First-principles data

Crystal; Space group; Case; Method; Remark; Result
TaW4Mo; P-3m1; neutral W-on-Ta antisite, 36-atom cell; r²SCAN+D3(BJ)+SOC; -; density of states within about 0.4 eV of the Fermi energy 0.388 states/eV per atom
monoclinic Al4Ga4N5As3; Cm, no. 8; neutral Al monovacancy (next to 2 N), 32 atoms per supercell; mBEEF; -; density of states within about 0.4 eV of the Fermi energy 0.155 states/eV per atom
TaSn3S8; P-3m1; neutral Ta-on-Sn antisite (site 1 of 2), 36-atom cell; rVV10; -; density of states within about 0.4 eV of the Fermi energy 0.245 states/eV per atom
ScIrAu2; P4/mmm; neutral Sc vacancy, 32-atom cell; DFT (PBEsol); -; density of states within about 0.4 eV of the Fermi energy 0.352 states/eV per atom
tetragonal NbHf2Ge2; P4/mbm, no. 127; -; mBEEF; -; density of states within about 0.4 eV of the Fermi energy 0.465 states/eV per atom
orthorhombic PdLaMg2; Cmcm, no. 63; Cd at the Mg position, 1/12 substitution; optPBE-vdW; -; density of states within about 0.4 eV of the Fermi energy 0.598 states/eV per atom
BaSrPt2Al3; Cm; -; v2-sregTM; -; density of states within about 0.4 eV of the Fermi energy 0.502 states/eV per atom
triclinic Nb4GeSe8; P-1, no. 2; neutral Nb monovacancy (site 1 of 2), 26 atoms per supercell; HSE06 hybrid DFT; -; density of states within about 0.4 eV of the Fermi energy 0.238 states/eV per atom
monoclinic NiZr4Si4; C2/m, no. 12; -; DFT-LDA; doubtful: the average over energy may be far from the value at the Fermi level itself, and can even change the other way; density of states within about 0.4 eV of the Fermi energy 0.478 states/eV per atom
triclinic Ni2PdGe2; P1, no. 1; Au at the Pd position (12-fold site), 1/6 substitution; DFT-LDA; -; density of states within about 0.4 eV of the Fermi energy 0.437 states/eV per atom
Ca2Pt4ZnSn3; P-4m2; neutral Pt interstitial, 30-atom cell; HSE06 hybrid DFT; -; density of states within about 0.4 eV of the Fermi energy 0.380 states/eV per atom
trigonal PtCo2; P-3m1, no. 164; -; DFT (PBEsol); -; "density of states within about 0.4 eV of the Fermi energy 0.940 states/eV per atom; electron spin polarization in an energy window around E_F -60.33 %; max. atomic spin moment m_s 1.836 Bohr magnetons"